{"compound": "Cr2 Cu1 O8 Sr1", "space_group": "P-1", "method": "DFT-r2SCAN", "electron mass (at 2° from b) [m_e]": 4.7, "electron mass (at 7° from the normal to the bc plane) [m_e]": 41}
{"compound": "Cu1 In2 Mg8", "space_group": "Immm", "method": "DFT-r2SCAN", "interband ε2 (3 eV)": 7.4, "interband ε2 (5 eV)": 1.5}